Simulation summary

Task: estimate the r2SCAN result for an In atom (with a share of the trapped electrons; neighbours O at 2.10, 2.17, 2.20 and 2.34 Å; nearest metal In at 2.80 Å; 3.9 Å from the defect) at interstitial H (charge -1; as a hydroxyl; nearest metals Zn at 2.5 Å, In at 2.7 Å, Ga at 2.9 Å, In at 3.0 Å and In at 3.0 Å) in amorphous InGaZnO4 generated with a cooling rate of 270 K/ps (remark: such values missed their lab check, which had only other elements; a learned potential made the glass; it may ionize in a larger cell; metals trap two of the electrons, and in HSE06 such forms are almost never as stable as charge +1).
Answer: nuclear quadrupole interaction constant C_Q(¹¹⁵In) 319 MHz and asymmetry parameter of the nuclear quadrupole interaction 0.78